At the DFT (r2SCAN) level, Cu3IrY2Ge4 (P-4m2, #115) shows an Y-site V_zz of -1.19 ×10²¹ V/m² and a (V_xx − V_yy)/V_zz at the Y site of 0.01. At the DFT (r2SCAN) level, InTaRu2 (P4/mmm, #123) shows a real dielectric function ε_1(633 nm) of 22 and an imaginary part of the dielectric function at 633 nm of 22. According to DFT (r2SCAN), Ca2Al3Si3O13 (P21/m) has a density-of-states mass of conduction electrons of 2.2 mₑ, a CB effective density of states at 300 K of 7.9e+19 cm^-3, an energy separation to the next conduction band of the same spin of 0.20 eV, a hole mass of 2.8 mₑ, a hole DOS mass m_dh of 2.5 mₑ and a 300 K effective density of valence-band states N_V of 9.9e+19 cm^-3. According to DFT (r2SCAN), AuLa3O6 (P2/m, #10) has an effective electron mass in the b direction of 0.73 mₑ, an electron effective mass at 21° from [10−1] of 1.7 mₑ and an electron effective mass at 10° from [101] of 4.5 mₑ. According to DFT (r2SCAN), GaAl3 (I4/mmm) has a real dielectric function ε_1(633 nm) of -63 and an imaginary part of the dielectric function at 633 nm of 33. According to r2SCAN + SOC, Ta2MgRa3O9 (P-3m1, #164) has a r2SCAN-calculated gap including spin-orbit effects of 3.80 eV. According to DFT (r2SCAN), LaAsP4 (P21/m, #11) has an electron effective mass of 0.49 mₑ. At the DFT (r2SCAN) level, Ga6Fe6Ca (Immm, #71) shows a maximum local spin magnetic moment μ_spin within a sphere of 2.51 Bohr magnetons and an altermagnetic stabilisation energy, min E_other − min E_AM of -99 meV per magnetic atom. At the DFT (r2SCAN) level, MgAuZn (P63/mmc) shows a N_5d(E_F) of Au in states/(eV·Au atom) of 0.043 and a N_3d(E_F) of Zn in states/(eV·Zn atom) of 0.005. According to DFT (r2SCAN), SrPdAl (Pnma) has a (ρλ)_max (worst transport axis) of 37.8 ×10⁻¹⁶ Ω m². At the DFT (r2SCAN) level, InFeCu2Te4 (I-4, #82) shows an avg. spin mag. moment per Fe (own + induced) of 4.52 Bohr magnetons. At the DFT (r2SCAN) level, InZn10Mg (Pmmm, #47) shows a wavelength at the reflectance minimum of 620 nm and a reflectivity at the dip of 80 %. At the DFT (r2SCAN) level, AgPdO3 (Cmmm) shows a relative change in magnetic moment per unit volumetric strain, (dM/M)/(dV/V) of 2.26 and a bulk modulus of 176 GPa. At the r2SCAN + SOC level, C12H12BBrCdN8 (P4/n, #85) shows a r2SCAN-calculated gap including spin-orbit effects of 4.63 eV. According to DFT (r2SCAN), Ti8AlBi2 (C2/m) has an average volume per atom of 19 Å³ per atom. At the DFT (r2SCAN) level, In5Ag2Ba (Immm, #71) shows a formation energy per atom of -0.3 eV per atom.